First-principles data

At the r2SCAN+U level, MoCs₃F₆ (space group #225) shows a m_e* of 0.47 mₑ. At the r2SCAN+U+rVV10 level, MnGa2Cl8 (space group C2/m) shows a m_e* of 0.68 mₑ. According to r²SCAN, IrAgLa₂O₆ (space group #148) has a m_e* of 1.70 mₑ. At the r2SCAN+U+rVV10 level, VCoRbCl₆ (space group #5) shows a m_e* of 12.00 mₑ. According to r²SCAN, AlGaNa₂O₄ (space group #82) has a m_e* of 0.41 mₑ. At the r2SCAN+rVV10 level, In₂Se₃ (space group #12) shows a m_e* of 0.14 mₑ. As measured, In2Se3 (phase not stated) has an electron mass of 0.24 m_e. At the r²SCAN level, BaAl4S7 (space group Pmn21) shows a m_e* of 0.52 mₑ. According to r2SCAN+rVV10, C12H11N5O2S (space group Pc) has a m_e* of 7.50 mₑ. According to r²SCAN, BeGaAlSe4 (space group I-4) has a m_e* of 0.24 mₑ. At the r²SCAN level, K₃PO₃S (space group #11) shows a m_e* of 0.45 mₑ. According to r2SCAN+rVV10, C₁₀H₈CdCl₂N₂ (space group #50) has a m_e* of 5.50 mₑ. According to r2SCAN+rVV10, GaSr₂AsTe₅ (space group #36) has a m_e* of 0.28 mₑ.